Rb6TlPb8 (space group R-3) was studied in r2SCAN meta-GGA, where its magnetic moment equals 0.0 μB per atom.
Within r2SCAN meta-GGA, ordered CuAlSe1.5S0.5 (space group C2) is found to have a density of 4.50 g/cm³, an energy above competing phases of 4 meV/atom and a cohesive energy of 3.99 eV/atom.
Within r2SCAN with spin-orbit coupling, Hg2MgSe3 (space group P3m1) is found to have a valley splitting of the valence edge in r2SCAN of 0.000 meV.
Within HSE06 hybrid DFT, BaBr2Cl4 (space group C2/m) is found to have a calculated least direct gap of 2.84 eV.